- CoMnS2 in #115: r2SCAN+U+rVV10 and HSE06 stiffness coefficient c11 68.4 GPa, stiffness coefficient c12 59.2 GPa, stiffness coefficient c13 24.3 GPa, stiffness coefficient c33 22.9 GPa, stiffness coefficient c44 20.4 GPa, stiffness coefficient c66 46.9 GPa
- Y5Pt2O12 in #12: r²SCAN d_NN(Pt–O) 1.97 Å, d_NN(Y–O) 2.27 Å
- Ca2(BO3)Cl in P21/c: r²SCAN rms vibrational amplitude of O in the a direction at 298 K 0.101 Å, rms displacement u_rms of O along [010] at T = 298 K 0.085 Å, 298 K rms displacement ⟨u_c²⟩^(1/2) of oxygen atoms 0.093 Å, rms vibrational amplitude of Cl in the a direction at 298 K 0.117 Å, rms displacement u_rms of Cl along [010] at T = 298 K 0.101 Å, 298 K rms displacement ⟨u_c²⟩^(1/2) of chlorine atoms 0.112 Å
- NaLiNb2O4 in P-3m1: r²SCAN average vibrational frequency of the sodium atoms 251 cm^-1, average vibrational frequency of the lithium atoms 326 cm^-1, average vibrational frequency of the niobium atoms 286 cm^-1, average vibrational frequency of the oxygen atoms 466 cm^-1